First-principles data

Crystal	Symmetry	Case	Functional	Calculated VBM–CBM gap [eV]
Cu3IrIn8	Pm-3m	at 4.5 GPa	HSE06	0.00
monoclinic ZrSrSbPO₈	Cm, No. 8	with the lattice vectors of SrZrSbAsO₈	WC	3.00